wurtzite ZnO, vanadium atom occupying a Zn lattice site, charge +1, spin 1, about C3v symmetry, nucleus: Zn with 4 O at 1.95 to 2.02 Å, 3.27 Å from the atom with the most spin, mean of 6 alike
functional: r2SCAN on HSE06 geometries
quadrupole coupling eQVzz/h of ⁶⁷Zn: 10.2 MHz
net spin on the atom (in its Voronoi cell): 0.003 electrons